Relaxed structures from a DFT study of Si2Cl6 adsorbed on fluorinated anatase TiO2(101), with 5.2 terminal F and 5.2 bridging F per nm²

They can include metastable forms and reference structures, such as a clean host or a free molecule. Learned potentials proposed many of the starting structures, and made any amorphous part.

A slab (Cl6F24O84Si2Ti48), relaxed in r2SCAN+rVV10 with the first 42 atoms held:
164
Lattice="11.3252 0 0 0 10.2475 0 0 0 36" pbc="T T F"
F 3.767 3.546 5.002
F 7.538 3.544 5.002
F 11.314 3.545 5
F 1.879 8.669 5.002
F 5.65 8.667 5.001
F 9.429 8.669 5.001
F 3.764 1.224 6.089
F 7.542 1.224 6.09
F 11.317 1.224 6.089
F 1.877 6.347 6.089
F 5.652 6.347 6.089
F 9.429 6.348 6.089
Ti 3.766 3.128 6.697
Ti 7.542 3.128 6.697
Ti 11.317 3.127 6.695
Ti 1.878 8.25 6.697
Ti 5.652 8.25 6.696
Ti 9.428 8.251 6.696
O 1.878 3.411 6.979
O 5.653 3.412 6.982
O 9.428 3.411 6.98
O 3.765 8.535 6.982
O 7.541 8.535 6.98
O 11.316 8.536 6.98
O 3.765 4.921 7.495
O 7.541 4.921 7.494
O 11.316 4.92 7.494
O 1.878 10.044 7.495
O 5.653 10.044 7.493
O 9.428 10.045 7.494
Ti 3.766 0.142 7.724
Ti 7.541 0.141 7.724
Ti 11.317 0.142 7.724
Ti 1.879 5.265 7.725
Ti 5.654 5.265 7.725
Ti 9.43 5.266 7.725
O 3.767 1.957 8.402
O 7.542 1.957 8.403
O 11.316 1.958 8.403
O 1.879 7.081 8.402
O 5.655 7.081 8.403
O 9.43 7.081 8.403
O 1.878 4.925 9.567
O 5.653 4.925 9.568
O 9.429 4.925 9.567
O 3.767 10.049 9.568
O 7.54 10.048 9.568
O 11.316 10.049 9.567
Ti 3.767 1.676 10.265
Ti 7.541 1.676 10.264
Ti 11.316 1.677 10.265
Ti 1.879 6.8 10.265
Ti 5.654 6.8 10.265
Ti 9.429 6.8 10.265
O 1.879 2.019 10.468
O 5.654 2.019 10.468
O 9.429 2.019 10.469
O 3.766 7.143 10.468
O 7.542 7.143 10.468
O 11.317 7.143 10.468
O 3.766 3.509 11.024
O 7.541 3.509 11.024
O 11.316 3.509 11.024
O 1.879 8.633 11.025
O 5.654 8.632 11.025
O 9.429 8.633 11.025
Ti 1.879 3.854 11.222
Ti 5.654 3.854 11.222
Ti 9.428 3.854 11.222
Ti 3.767 8.979 11.222
Ti 7.541 8.979 11.222
Ti 11.316 8.98 11.219
O 3.767 0.589 11.907
O 7.541 0.588 11.907
O 11.317 0.589 11.906
O 1.88 5.712 11.907
O 5.654 5.712 11.907
O 9.429 5.712 11.907
O 1.878 3.554 13.094
O 5.654 3.555 13.095
O 9.429 3.554 13.094
O 3.767 8.679 13.095
O 7.541 8.679 13.095
O 11.316 8.679 13.093
Ti 3.767 0.286 13.775
Ti 7.541 0.286 13.775
Ti 11.316 0.288 13.775
Ti 1.88 5.409 13.775
Ti 5.654 5.409 13.775
Ti 9.428 5.409 13.775
O 1.879 0.634 13.976
O 5.654 0.633 13.977
O 9.429 0.634 13.976
O 3.767 5.758 13.977
O 7.541 5.758 13.977
O 11.317 5.757 13.976
O 3.767 2.121 14.538
O 7.541 2.121 14.538
O 11.316 2.122 14.538
O 1.879 7.245 14.536
O 5.654 7.245 14.54
O 9.429 7.245 14.536
Ti 1.88 2.458 14.749
Ti 9.428 2.458 14.749
Ti 3.767 7.583 14.75
Ti 7.541 7.583 14.75
Ti 11.316 7.584 14.739
Ti 5.654 2.458 14.75
O 1.884 4.345 15.429
O 5.654 4.345 15.43
O 9.424 4.345 15.429
O 3.766 9.471 15.432
O 7.542 9.471 15.432
O 11.316 9.47 15.428
O 1.88 2.188 16.609
O 5.654 2.188 16.61
O 9.428 2.188 16.609
O 3.765 7.315 16.61
O 7.542 7.315 16.61
O 11.317 7.312 16.602
Ti 1.882 4.031 17.261
Ti 5.654 4.032 17.262
Ti 9.426 4.031 17.26
Ti 3.766 9.156 17.263
Ti 7.542 9.156 17.263
Ti 11.317 9.163 17.261
O 3.767 4.362 17.515
O 7.541 4.362 17.515
O 11.317 4.369 17.496
O 1.879 9.489 17.515
O 5.654 9.489 17.515
O 9.429 9.489 17.516
O 3.766 0.755 18.036
O 7.542 0.755 18.036
O 11.317 0.754 18.033
O 1.882 5.877 18.028
O 5.654 5.879 18.022
O 9.426 5.877 18.027
Ti 1.88 1.034 18.333
Ti 5.654 1.033 18.331
Ti 9.428 1.034 18.333
Ti 3.767 6.156 18.331
Ti 7.54 6.157 18.33
Ti 11.316 6.162 18.293
F 1.875 2.938 18.906
F 5.654 2.937 18.91
F 9.434 2.939 18.906
F 3.768 8.059 18.912
F 7.541 8.06 18.912
F 11.317 8.059 18.893
F 1.88 0.618 20.027
F 5.654 0.61 20.024
F 9.428 0.618 20.027
F 3.787 5.725 20.02
F 7.521 5.726 20.02
F 11.316 5.72 19.993
Cl 1.663 7.834 21.709
Cl 9.649 7.841 21.708
Cl 1.648 4.038 22.094
Cl 9.643 4.048 22.096
Si 11.316 7.207 22.696
Si 11.311 4.857 22.937
Cl 11.317 8.062 24.542
Cl 11.31 4.41 24.922

A slab (Cl6F24O84Si2Ti48), relaxed in r2SCAN+rVV10 with the first 42 atoms held:
164
Lattice="11.3252 0 0 0 10.2475 0 0 0 36" pbc="T T F"
F 3.767 3.546 5.002
F 7.538 3.544 5.002
F 11.314 3.545 5
F 1.879 8.669 5.002
F 5.65 8.667 5.001
F 9.429 8.669 5.001
F 3.764 1.224 6.089
F 7.542 1.224 6.09
F 11.317 1.224 6.089
F 1.877 6.347 6.089
F 5.652 6.347 6.089
F 9.429 6.348 6.089
Ti 3.766 3.128 6.697
Ti 7.542 3.128 6.697
Ti 11.317 3.127 6.695
Ti 1.878 8.25 6.697
Ti 5.652 8.25 6.696
Ti 9.428 8.251 6.696
O 1.878 3.411 6.979
O 5.653 3.412 6.982
O 9.428 3.411 6.98
O 3.765 8.535 6.982
O 7.541 8.535 6.98
O 11.316 8.536 6.98
O 3.765 4.921 7.495
O 7.541 4.921 7.494
O 11.316 4.92 7.494
O 1.878 10.044 7.495
O 5.653 10.044 7.493
O 9.428 10.045 7.494
Ti 3.766 0.142 7.724
Ti 7.541 0.141 7.724
Ti 11.317 0.142 7.724
Ti 1.879 5.265 7.725
Ti 5.654 5.265 7.725
Ti 9.43 5.266 7.725
O 3.767 1.957 8.402
O 7.542 1.957 8.403
O 11.316 1.958 8.403
O 1.879 7.081 8.402
O 5.655 7.081 8.403
O 9.43 7.081 8.403
O 1.878 4.925 9.568
O 5.653 4.925 9.568
O 9.429 4.925 9.568
O 3.767 10.049 9.567
O 7.541 10.048 9.568
O 11.316 10.049 9.567
Ti 3.766 1.676 10.265
Ti 7.541 1.676 10.264
Ti 11.316 1.677 10.265
Ti 1.879 6.8 10.265
Ti 5.654 6.8 10.265
Ti 9.429 6.799 10.266
O 1.879 2.02 10.467
O 5.654 2.02 10.468
O 9.428 2.019 10.469
O 3.767 7.143 10.468
O 7.542 7.143 10.468
O 11.316 7.143 10.468
O 3.766 3.509 11.025
O 7.541 3.509 11.026
O 11.316 3.509 11.026
O 1.879 8.633 11.024
O 5.654 8.632 11.025
O 9.429 8.632 11.025
Ti 1.878 3.855 11.221
Ti 5.654 3.855 11.222
Ti 9.428 3.855 11.223
Ti 3.767 8.979 11.22
Ti 7.541 8.979 11.222
Ti 11.316 8.979 11.22
O 3.766 0.589 11.906
O 7.541 0.588 11.907
O 11.316 0.589 11.906
O 1.879 5.713 11.907
O 5.655 5.712 11.908
O 9.429 5.712 11.908
O 1.878 3.555 13.095
O 5.653 3.555 13.096
O 9.428 3.556 13.097
O 3.767 8.679 13.093
O 7.542 8.678 13.095
O 11.316 8.679 13.094
Ti 3.766 0.287 13.774
Ti 7.541 0.285 13.775
Ti 11.315 0.287 13.774
Ti 1.879 5.41 13.775
Ti 5.655 5.409 13.775
Ti 9.429 5.409 13.777
O 1.878 0.636 13.975
O 5.653 0.634 13.977
O 9.428 0.634 13.977
O 3.767 5.757 13.976
O 7.542 5.758 13.979
O 11.316 5.758 13.977
O 3.766 2.121 14.54
O 7.541 2.121 14.537
O 11.315 2.122 14.539
O 1.879 7.245 14.537
O 5.655 7.245 14.538
O 9.429 7.245 14.539
Ti 1.878 2.459 14.748
Ti 5.654 2.458 14.75
Ti 3.767 7.582 14.746
Ti 7.542 7.583 14.75
Ti 11.316 7.584 14.746
Ti 9.428 2.459 14.752
O 1.878 4.347 15.429
O 5.656 4.347 15.433
O 9.429 4.346 15.434
O 3.763 9.469 15.427
O 7.542 9.47 15.431
O 11.316 9.471 15.427
O 1.874 2.191 16.607
O 5.659 2.189 16.61
O 9.424 2.189 16.612
O 3.769 7.312 16.607
O 7.542 7.314 16.612
O 11.316 7.316 16.608
Ti 1.88 4.035 17.261
Ti 5.655 4.029 17.262
Ti 9.429 4.031 17.266
Ti 3.765 9.156 17.258
Ti 7.541 9.156 17.263
Ti 11.315 9.162 17.26
O 3.769 4.365 17.51
O 7.541 4.36 17.524
O 11.317 4.363 17.519
O 1.877 9.487 17.509
O 5.653 9.488 17.504
O 9.426 9.495 17.509
O 3.764 0.755 18.015
O 11.316 0.757 18.029
O 1.881 5.88 18.022
O 5.655 5.876 18.036
O 9.429 5.877 18.033
O 7.538 0.751 18.052
Ti 1.88 1.034 18.32
Ti 5.65 1.026 18.331
Ti 9.428 1.034 18.334
Ti 3.768 6.157 18.326
Ti 7.542 6.157 18.332
Ti 11.318 6.163 18.318
F 1.894 2.937 18.905
F 5.638 2.927 18.912
F 9.431 2.935 18.912
F 3.766 8.062 18.906
F 7.541 8.063 18.91
F 11.309 8.072 18.903
F 1.888 0.611 20.015
F 5.606 0.567 20.013
F 9.451 0.595 20.024
F 3.76 5.733 20.019
F 7.546 5.746 20.028
F 0.009 5.769 20.017
Cl 7.301 2.76 21.579
Cl 0.207 2.957 21.629
Cl 9.82 5.536 22.887
Si 8.41 2.314 23.23
Si 10.352 3.593 23.163
Cl 8.865 0.334 23.261
Cl 7.346 2.8 24.893
Cl 0.047 3.398 24.91
